bond cleavage in adsorbed SiCl2N(C(CH3)(NCH(CH3)2))(CH(CH3)2) yielding the adsorbates iPr-amd and SiCl2 on silicon-terminated CoSi2(111), iPr-amd: N,N'-diisopropylacetamidinate
functional: RPBE//rev-vdW-DF2
E_a from the adsorbed reactant: 1.24 eV